DFT results

Compound & Symmetry & Case & Method & Remark & Result \\
\hline
ordered Mg0.5Zn0.5SiN2 & P21, no. 4 & - & PET-OMAD-S (machine-learned potential) & - & volume per atom 10.5 Å³ per atom \\
Ti2CrC2N & I4mm, no. 107 & - & WC & - & magnetic moment 0.26 Bohr magnetons per atom \\
In5GaN6 & P3m1 & -3% uniaxial strain along [11-20], other dimensions held & r²SCAN & - & E_strain 10.47 meV atom⁻¹; longitudinal stress in uniaxial tension (+) or compression (−) -7.324 GPa \\
ordered W0.5Mo0.5S2 & R3m, no. 160 & +3% [11-20] uniaxial strain & SevenNet-l3i5+D3(BJ) (machine-learned potential) & - & volume per atom 17.5 Å³ per atom \\
MoTl2B2 & Imm2, no. 44 & - & PET-MAD-S 1.6 (machine-learned potential) & - & volume per atom 17.2 Å³ per atom \\
B6N5As & R32, no. 155 & pressure: 4.5 GPa & rev-vdW-DF2 & - & calculated energy gap 1.56 eV \\
Si3C & R3m, no. 160 & -1.5% [1-100] uniaxial strain & MACE-MPA-0 (machine-learned potential) & - & volume per atom 14.6 Å³ per atom \\
ordered MnZr0.5Ti0.5O3 & R3, no. 146 & - & rigid-ion Morse (force field) & without LO-TO splitting & highest-frequency Γ mode without LO–TO splitting 783 cm^-1 \\